DFT results

We ran rev-vdW-DF2 on H₂O* → OH* + H* on the Al-terminated θ-CuAl₂(001) surface and found that its O-H distance in the transition state (breaking bond) is 1.33 Å, its magnitude of the transition state's imaginary frequency (rigid slab) is 1257 cm-1, its net Bader charge on the adsorbate in the transition state is -0.96 e and its zero-point correction to the forward barrier is -0.17 eV.